First-principles data

Within r2SCAN+rVV10, PbS2 (I4/mcm) is found to have a ρ of 6.42 g cm⁻³, an energy relative to competing phases of 27 meV/atom and a cohesive energy (E_coh) of 3.51 eV/atom.
AgCdZr2 (P4/mmm, #123) was studied in r2SCAN meta-GGA, where its net magnetic moment μ equals 0.00 Bohr magnetons per atom.
Within r2SCANh, Ag8Cd3Ga8PbS32Zn12 (P1, #1) is found to have an E_form of -0.80 eV/atom.
C2GaHf4 (Cmcm, #63) was studied in r2SCAN+rVV10, where its E_form equals -0.86 eV/atom.
CrHgO6Te (C2/c, #15) was studied in HSE06 hybrid DFT, where its calculated VBM–CBM gap equals 2.62 eV.
FeAl8Si7O28 (P1) was studied in PBE0 (remark: the magnetic order is undecided), where its maximum local magnetic moment equals 3.09 μB and its magnetization equals 0.10 T.
S3Ta (C2/m, #12) was studied in r2SCAN meta-GGA, where its net magnetic moment μ equals 0.00 Bohr magnetons per atom.
Within r2SCAN meta-GGA, MoTe4Ti4(130) (I4/m, #87) is found to have an electron work function of 3.85 eV.
Co2SiZn(102) (P4/mmm, #123) (spin polarisation off) was studied in DFT (PBEsol), where its electron work function equals 5.08 eV.
Within r2SCAN meta-GGA, BaMgO2 (Cmcm, #63) is found to have a modulus of rigidity of 45 GPa and an E-modulus of 117 GPa.
double perovskite Ba2O6SbY was studied in r2SCAN meta-GGA, where its ρ equals 6.44 g cm⁻³, its energy relative to competing phases equals -110 meV/atom and its cohesive energy (E_coh) equals 5.73 eV/atom.
The (010) surface of CdBeTe2 (Pna21) was studied in r2SCAN+rVV10, where its ionization potential equals 5.53 eV.
Within r2SCAN meta-GGA, a neutral Au vacancy in BaAu2Ge2 (I4/mmm) is found to have a change in total supercell magnetisation on introducing a vacancy of 0.00 μB.
Within DFT (PBEsol), CeRbTe2 (R-3m, #166) is found to have an E_form of -1.26 eV/atom.
Within HSE06 hybrid DFT, Al2O5Sn (Cmcm, #63) is found to have a calculated E_g^dir of 5.26 eV and a calculated band gap with SOC of 5.13 eV.
AsCaI (P21/m, #11) was studied in r2SCAN meta-GGA, where its compression modulus equals 20 GPa.